| Compound | Symmetry | Case | Functional | Remark | Result |
|---|---|---|---|---|---|
| PdSi | Pnma | MnP-type phase, lattice parameters b < a < c, shear deformation in the (001)[010] system with relaxation of the other stresses | r²SCAN | the structure may change to another form before the highest stress; past the first instability in r2SCAN | strain energy at 31.5% shear strain 193.7 meV/atom |
| CNb | Fm-3m | sheared along [1-10] on (110), cell otherwise free to relax | r²SCAN | past the first instability in r2SCAN | strain energy at 10.5% shear strain 99.4 meV/atom; strain energy at 14% shear strain 169.5 meV/atom; strain energy at 17.5% shear strain 250.9 meV/atom; strain energy at 21% shear strain 338.1 meV/atom; strain energy at 24.5% shear strain 426.4 meV/atom; strain energy at 28% shear strain 512.2 meV/atom |
| Rh | Fm-3m | under [110] uniaxial compressive stress | r²SCAN | past the first instability in r2SCAN | elastic strain energy per atom under a compressive strain of 12% 404.9 meV/atom; elastic strain energy per atom under a compressive strain of 14% 580.3 meV/atom; elastic strain energy per atom under a compressive strain of 16% 788.3 meV/atom; elastic strain energy per atom under a compressive strain of 17.3% 945.0 meV/atom; elastic strain energy per atom under a compressive strain of 18% 1027.8 meV/atom; elastic strain energy per atom under a compressive strain of 18.5% 1088.4 meV/atom |
| BN | P63/mmc | layered hexagonal structure, in tension along [2-1-10], other stresses relaxed | r²SCAN+rVV10 | - | E_strain at tensile strain ε = 15% 415.9 meV/atom; E_strain at tensile strain ε = 17.5% 539.0 meV/atom; E_strain at tensile strain ε = 18.8% 603.8 meV/atom; E_strain at tensile strain ε = 20% 669.9 meV/atom; E_strain at tensile strain ε = 22.5% 806.2 meV/atom |
| Co | P63/mmc | under uniaxial tension along [2-1-10], all other stress components relaxed | PBEsol | - | E_strain at tensile strain ε = 8.8% 49.8 meV/atom; E_strain at tensile strain ε = 10% 59.7 meV/atom |
| Cu | Fm-3m | ordered alloy with Ta on 1 of 16 Cu sites, neutral Cu15Ta cell of symmetry Im-3m, in tension along [110], other stresses relaxed | r²SCAN | - | E_strain at tensile strain ε = 1% 0.5 meV/atom; E_strain at tensile strain ε = 2.5% 2.6 meV/atom; E_strain at tensile strain ε = 5% 8.7 meV/atom; E_strain at tensile strain ε = 6.2% 12.3 meV/atom; E_strain at tensile strain ε = 7.5% 15.8 meV/atom |
| Mo3Al | Pm-3n | Cr3Si-type structure, in shear on (011) along [100], other stresses relaxed | r²SCAN | - | strain energy at 1.4% shear strain 1.0 meV/atom; strain energy at 3.5% shear strain 6.4 meV/atom; strain energy at 7% shear strain 25.6 meV/atom; strain energy at 10.5% shear strain 57.1 meV/atom; strain energy at 14% shear strain 100.2 meV/atom; strain energy at 17.5% shear strain 154.0 meV/atom |
| RhSi | P213 | B20 structure, loaded in tension along [111] under uniaxial stress | r²SCAN | - | E_strain at tensile strain ε = 15% 152.8 meV/atom; E_strain at tensile strain ε = 17.5% 188.3 meV/atom; E_strain at tensile strain ε = 20% 223.7 meV/atom; E_strain at tensile strain ε = 22.5% 258.6 meV/atom; E_strain at tensile strain ε = 25% 292.5 meV/atom |
| PtSi | Pnma | isostructural with MnP, axes chosen so that b < a < c, pulled parallel to [001], only the axial stress nonzero | r²SCAN | in r2SCAN the structure is unstable, or nearly so, even before it's strained | E_strain at tensile strain ε = 1% 1.0 meV/atom; E_strain at tensile strain ε = 2.5% 5.9 meV/atom; E_strain at tensile strain ε = 5% 22.7 meV/atom; E_strain at tensile strain ε = 7.5% 48.5 meV/atom; E_strain at tensile strain ε = 10% 80.6 meV/atom; E_strain at tensile strain ε = 11.2% 98.1 meV/atom |
| CoSi | P213 | B20 structure, loaded in tension along [110] under uniaxial stress | r²SCAN | - | E_strain at tensile strain ε = 13.2% 135.5 meV/atom; E_strain at tensile strain ε = 15% 164.3 meV/atom |
| S2Sn | P-3m1 | 1T polytype, uniaxial tension along [10-10], all other stress components relaxed | r²SCAN+rVV10 | - | E_strain at tensile strain ε = 1% 0.9 meV/atom; E_strain at tensile strain ε = 2.5% 5.3 meV/atom; E_strain at tensile strain ε = 5% 20.0 meV/atom; E_strain at tensile strain ε = 7.5% 42.5 meV/atom; E_strain at tensile strain ε = 10% 70.9 meV/atom; E_strain at tensile strain ε = 12.5% 103.5 meV/atom |
| SZn | F-43m | under uniaxial tension along [110], all other stress components relaxed | r²SCAN | - | E_strain at tensile strain ε = 1% 0.7 meV/atom; E_strain at tensile strain ε = 2.5% 3.8 meV/atom; E_strain at tensile strain ε = 5% 14.2 meV/atom; E_strain at tensile strain ε = 7.5% 30.2 meV/atom; E_strain at tensile strain ε = 10% 50.9 meV/atom; E_strain at tensile strain ε = 12.5% 75.3 meV/atom |
| NTi | Fm-3m | ordered alloy with Fe substituting for 1 of 8 Ti atoms, neutral Ti7FeN8 cell of symmetry Fm-3m, in tension along [100], other stresses relaxed | r²SCAN | - | E_strain at tensile strain ε = 15% 191.0 meV/atom; E_strain at tensile strain ε = 17.5% 236.4 meV/atom; E_strain at tensile strain ε = 20% 280.6 meV/atom |
| LiF | Fm-3m | in tension along [100], other stresses relaxed | r²SCAN | past the first instability in r2SCAN | E_strain at tensile strain ε = 10% 19.3 meV/atom; E_strain at tensile strain ε = 12.5% 27.7 meV/atom; E_strain at tensile strain ε = 15% 36.5 meV/atom; E_strain at tensile strain ε = 17.5% 45.4 meV/atom; E_strain at tensile strain ε = 20% 54.3 meV/atom; E_strain at tensile strain ε = 22.5% 63.1 meV/atom |
| Al3Ir | P63/mmc | Na3As-type, uniaxial tension along [0001], other stress components relaxed | r²SCAN | - | E_strain at tensile strain ε = 15% 246.8 meV/atom; E_strain at tensile strain ε = 17.5% 307.9 meV/atom |
| GaSb | F-43m | under uniaxial tension along [210], all other stress components relaxed | r²SCAN | - | E_strain at tensile strain ε = 1% 0.7 meV/atom; E_strain at tensile strain ε = 2.5% 4.3 meV/atom; E_strain at tensile strain ε = 5% 16.7 meV/atom; E_strain at tensile strain ε = 7.5% 36.4 meV/atom; E_strain at tensile strain ε = 10% 62.4 meV/atom; E_strain at tensile strain ε = 12.5% 93.5 meV/atom |
| Al2Pt | Fm-3m | fluorite structure, equibiaxial tensile strain in the (100) plane, relaxed along the plane normal | r²SCAN | - | elastic strain energy per atom under a biaxial strain of 0.8% 1.1 meV/atom; elastic strain energy per atom under a biaxial strain of 2% 7.0 meV/atom; elastic strain energy per atom under a biaxial strain of 4% 28.4 meV/atom; elastic strain energy per atom under a biaxial strain of 6% 65.1 meV/atom; elastic strain energy per atom under a biaxial strain of 8% 115.8 meV/atom; elastic strain energy per atom under a biaxial strain of 10% 179.4 meV/atom |
| CoFe | Pm-3m | in shear on (110) along [1-11], other stresses relaxed | PBEsol | - | strain energy at 1.4% shear strain 0.5 meV/atom; strain energy at 3.5% shear strain 3.0 meV/atom; strain energy at 7% shear strain 11.8 meV/atom; strain energy at 10.5% shear strain 25.4 meV/atom; strain energy at 14% shear strain 42.3 meV/atom; strain energy at 16.2% shear strain 53.5 meV/atom |
| AlFe | Pm-3m | under uniaxial tension along [110], all other stress components relaxed | r²SCAN | a lower, probably false magnetic state was set aside; run without spin, though a magnetic state lies lower at the highest stress | E_strain at tensile strain ε = 1% 1.1 meV/atom; E_strain at tensile strain ε = 2.5% 6.7 meV/atom; E_strain at tensile strain ε = 5% 26.0 meV/atom |
| AsIn | F-43m | under uniaxial tension along [211], all other stress components relaxed | r²SCAN | - | E_strain at tensile strain ε = 15% 134.9 meV/atom; E_strain at tensile strain ε = 17.5% 175.9 meV/atom; E_strain at tensile strain ε = 20% 218.4 meV/atom; E_strain at tensile strain ε = 21.2% 239.6 meV/atom; E_strain at tensile strain ε = 22.5% 260.3 meV/atom |
| Ru | Fm-3m | under uniaxial tension along [211], all other stress components relaxed | r²SCAN | past the first instability in r2SCAN | E_strain at tensile strain ε = 7.5% 101.3 meV/atom; E_strain at tensile strain ε = 10% 170.4 meV/atom; E_strain at tensile strain ε = 12.5% 250.8 meV/atom; E_strain at tensile strain ε = 15% 338.9 meV/atom; E_strain at tensile strain ε = 17.5% 431.2 meV/atom; E_strain at tensile strain ε = 19% 485.8 meV/atom |
| GaN | P63mc | ordered alloy with In on 1 of 4 Ga sites, wurtzite structure, neutral Ga3InN4 cell of symmetry P3m1, In fills whole (0001) planes, in shear on (10-10) along [-12-10], other stresses relaxed | r²SCAN | - | strain energy at 21% shear strain 140.3 meV/atom; strain energy at 24.5% shear strain 182.4 meV/atom; strain energy at 28% shear strain 226.0 meV/atom; strain energy at 29.8% shear strain 247.5 meV/atom; strain energy at 31.5% shear strain 268.5 meV/atom |
| Rh2Si | Pnma | Co2Si-type phase, lattice parameters b < a < c, shear deformation in the (010)[100] system with relaxation of the other stresses | r²SCAN | - | strain energy at 1.4% shear strain 1.1 meV/atom; strain energy at 3.5% shear strain 6.8 meV/atom; strain energy at 7% shear strain 26.5 meV/atom; strain energy at 10.5% shear strain 57.3 meV/atom; strain energy at 12.2% shear strain 75.6 meV/atom; strain energy at 14% shear strain 94.8 meV/atom |